| Compound | Space group | Case | Functional | DOS within ~0.4 eV of EF [states/eV per atom] |
|---|---|---|---|---|
| Ta4W3 | R-3m | Hf substituting for Ta (next to 4 Ta and 4 W), 1 in 16 | HSE06 hybrid DFT | 0.707 |